DFT-r2SCAN gives migration of the C<sub>N</sub>–V<sub>N</sub> pair in sinoite (disilicon dinitride oxide) (path: the lowest for long-range travel along one line, charge 0) (remark: a rival form or path lies close; it may have changed its form; not checked against measurements) an E<sub>m</sub> at +2% biaxial (001) in-plane strain of 4.872 eV.